Computed values

Compound, Symmetry, Case, Method, Remark, Energy relative to the unstrained structure [meV per atom]
ordered K0.5Na1.5Ga3, I4mm, (001) in-plane biaxial strain of -1.5%, DFT-LDA, doubtful, 3.550